Calculated properties

Crystal, Case, Theory, Remark, Result
adsorbate-free Co(0001), "surface Co atom (bonded to 9 Co, and to Cl and Sn of the adsorbate; 0.1 Å above the adsorbate-free surface's top heavy atom) beside reacted SnCl4 (split into Sn (on Co) and 4 × Cl (on Co)), coverage 1.19 per nm²", PBEsol ΔSCF on r2SCAN+rVV10 geometries, "its lab check passed, but had no case like this; its calibration, in a metal, may not carry over; other products may be lower; about the mean of a spin-split line", "Co 2p3/2 core-level binding energy (CLBE, Fermi-level reference, aligned to one measured peak) 778.13 eV"
clean C54-TiSi2(001), "Co atom (bonded to 5 C, and to Si of the surface; one of 2 alike) of intact adsorbed dicobalt hexacarbonyl tert-butylacetylene, coverage 0.64 per nm²", RPBE ΔSCF on r2SCAN+rVV10 geometries, "its lab check passed, but had no case like this; the thin slab distorts; the surface is metastable, as it has a lower form; partly dissociated, with a bond stretched by over 18%; its calibration, in a metal, may not carry over; less sure for a transition metal in a compound", "Co 2p3/2 core-level binding energy (CLBE, Fermi-level reference, aligned to one measured peak) 779.27 eV"
adsorbate-free (111) surface of CoSi2 with Si/Co/Si as its top three atomic layers, "surface Co atom (bonded to H and 7 Si, and to C of the adsorbate; 0.4 Å below the adsorbate-free surface's top heavy atom) beside intact adsorbed NiCp2, coverage 0.91 per nm²", r2SCAN ΔSCF on r2SCAN+rVV10 geometries, "its lab check passed, but had no case like this; partly dissociated, with a bond stretched by over 18%; its calibration, in a metal, may not carry over", "Co 2p3/2 core-level binding energy (CLBE, Fermi-level reference, aligned to one measured peak) 778.45 eV"
"bare, unpassivated (-111) surface of the monoclinic polymorph of ZrO2", "Co atom (bonded to 5 C and Co; one of 2 alike) of intact adsorbed dicobalt hexacarbonyl tert-butylacetylene, coverage 0.75 per nm²", r2SCAN ΔSCF on r2SCAN+rVV10 geometries, "its lab check passed, but had no case like this; its calibration, in a metal, may not carry over; at best metastable, as a reacted form is lower; less sure for a transition metal in a compound", "Co 2p3/2 binding energy (referenced to the vacuum level of the adsorbate-free surface, calibrated to one measured line) 785.49 eV"